We ran r2SCAN+rVV10 on one Cl2 molecule in organosilicate glass (SiCOH) with two methyl groups to three Si (modelled as Si27C18O45H54) (at one cell's lowest site, centred 2.29 Å from the nearest atom of the undisturbed glass, closest contact Cl to O 2.71 Å) (remark: not checked against measurements; the glass is a bond-switching model; for the intact gas, which may also react with the glass) and found that its gas insertion energy E_ins (w.r.t. the free gas, negative for binding) is -0.49 eV and its zero-point correction to the dissolution energy is 0.02 eV.

When H bound to a monovacancy in platinum (Fm-3m) (hydrogen uptake from gaseous H2 at a site bordered by 3 Pt, counting the cost of creating the vacancy) is calculated with PBEsol on rescaled r2SCAN geometries (remark: not checked against measurements; run without spin, though r2SCAN would give the crystal moments), the heat of solution without zero-point correction is 0.67 eV and the solution energy E_sol with r²SCAN ZPE is 0.71 eV.

We ran r2SCAN on one B atom captured by the Ni monovacancy in nickel monoaluminide (Pm-3m) (8 Al and 6 Ni around B, counting Ni vacancy formation relative to pure Ni, B chemical potential set by its α-rhombohedral phase) (remark: not checked against measurements) and found that its heat of solution without zero-point correction is 2.73 eV.

When the Al(i) defect in molybdenum mononitride (Pnma) is calculated with RPBE on r2SCAN geometries (remark: not checked against measurements; the perfect host can distort, which makes this less sure), the dissolution energy of Al, referenced to bulk Al is 6.15 eV.

We ran RPBE on r2SCAN geometries on the Mg(Si) defect in tantalum disilicide (P6222) (remark: not checked against measurements) and found that its defect formation energy of dissolved Mg, chemical potentials fixed by bulk Mg and bulk Si is 1.22 eV.

When the Cu(i) defect in divanadium nitride (P-31m) is calculated with PBEsol on r2SCAN geometries (remark: not checked against measurements), the dissolution energy of Cu, referenced to bulk Cu is 4.92 eV.

When the B(i) defect in titanium aluminum carbide Ti2AlC (P63/mmc) (lowest-energy site, B coordinated by 3 Al, B from B2H6 with H2 released) is calculated with r2SCAN+rVV10 on rescaled r2SCAN geometries (remark: not checked against measurements), the heat of solution without zero-point correction is 0.22 eV and the solution energy E_sol with r²SCAN ZPE is -0.15 eV.

When O bound to a monovacancy in palladium (Fm-3m) (O coordination: 3 Pd, incl. E_f(vacancy), O source: H2O, H2 released) is calculated with r2SCAN (remark: not checked against measurements; run without spin, though r2SCAN would give the crystal moments), the heat of solution without zero-point correction is 3.45 eV and the solution energy E_sol including zero-point energy is 3.22 eV.

When one Kr atom in non-crystalline SiO2 (most stable location in one simulation box, center-to-nearest-atom distance in undisturbed glass: 3.26 Å, shortest contact: Kr···O 3.30 Å) is calculated with rev-vdW-DF2 on r2SCAN+rVV10 geometries (remark: not checked against measurements; a learned potential made the glass), the gas insertion energy E_ins (w.r.t. the free gas, negative for binding) is -0.27 eV.

We ran r2SCAN+rVV10 on r2SCAN geometries on an additional lithium atom in the amorphous Ga2O3 matrix (charge state +1, EF at midgap, averaged over the lowest-energy site of each cell) (remark: not checked against measurements; a learned potential made the glass) and found that its dissolution energy relative to bulk Li is -3.60 eV and its incorporation energy relative to an isolated Li atom is -5.22 eV.

We ran r2SCAN on an additional silicon atom in the amorphous Ti42Si8N50 matrix (atom relaxed after insertion at the largest voids, unweighted mean over sites) (remark: not checked against measurements; a learned potential made the glass; the glass settled further at some sites) and found that its dissolution energy relative to bulk Si is 0.44 eV.

We ran r2SCAN on an additional copper atom in the amorphous WO3 matrix (charge state +2, EF at midgap, averaged over the lowest-energy site of each cell) (remark: not checked against measurements; a learned potential made the glass; the glass settled further in some cells) and found that its dissolution energy relative to bulk Cu is -1.93 eV and its incorporation energy relative to an isolated Cu atom is -5.83 eV.

When one extra Cu atom in 7% F fluorosilicate glass (SiOF) (charge state +2, EF at midgap, averaged over the lowest-energy site of each cell) is calculated with DD-PBE0 on r2SCAN geometries (remark: not checked against measurements; the glass is a bond-switching model), the incorporation energy relative to an isolated Cu atom is 0.15 eV.

When the F(i) defect in cobalt (Fm-3m) (ferromagnetic, most stable site, F taken from F2 gas) is calculated with r2SCAN on rescaled RPBE geometries (remark: not checked against measurements; this functional tends to overestimate metals' moments), the heat of solution without zero-point correction is 0.82 eV and the E_sol incl. RPBE ZPE is 0.85 eV.

When one N2 molecule in amorphous Si40C44H60 (SiC:H, [H] = 42 at.%) (most stable location in one simulation box, center-to-nearest-atom distance in undisturbed glass: 2.08 Å, shortest contact: N···H 2.01 Å) is calculated with rev-vdW-DF2 on r2SCAN+rVV10 geometries (remark: not checked against measurements; the glass is a bond-switching model), the gas insertion energy E_ins (w.r.t. the free gas, negative for binding) is 0.39 eV.

When the Cl(i) defect in tantalum metal (Im-3m) (most favorable position, Cl 6-fold coordinated by Ta, with respect to Cl in gaseous Cl2) is calculated with RPBE on rescaled r2SCAN geometries (remark: not checked against measurements), the heat of solution without zero-point correction is 2.12 eV and the solution energy E_sol with r²SCAN ZPE is 2.17 eV.